First-principles data

| Compound | Space group | System | Functional | Remark | Result |
|---|---|---|---|---|---|
| ScAl | Pm3̄m | Sc–vacancy pair on the Al sublattice | r²SCAN | this method missed its lab check on diffusion in compounds; uses lower magnetic states in which it wasn't relaxed | effective formation energy (stoichiometric crystal at 300 °C) 1.76 eV |
| amorphous Ga2O3 | - | O atom (bonded to 3 Ga; 3.42 Å from the defect) at an O vacancy holding one H (charge -1; as H on metal; the missing O was bonded to 3 Ga; nearest metals Ga at 1.7 Å, Ga at 1.8 Å, Ga at 2.5 Å, Ga at 3.0 Å and Ga at 3.7 Å) | HSE06 on r2SCAN geometries | such values missed their lab check; a learned potential made the glass; metals trap two of the electrons, and in HSE06 such forms are almost never as stable as charge +1 | quadrupole coupling C_Q of ¹⁷O 3.98 MHz |